First-principles data

compound & theory & remark & minimum energy thermochemically required for the reaction at 0 K [eV] \\
\hline
gas-phase dissociative electron attachment e⁻ + YMe3 → YMe2⁻ + CH3 & ωB97M-V//ωB97X-D3(BJ) & not checked against measurements & 1.98 \\